Calculated properties

With r2SCAN, we obtain for tetragonal Ti4N2O5 (space group I4cm) a cell volume per atom of 9.7 Å³ per atom. Calculations on monoclinic RuCo6 (space group C2/m) (under biaxial strain of +1% in the (100) plane) with PBEsol yield a cell volume per atom of 10.9 Å³ per atom.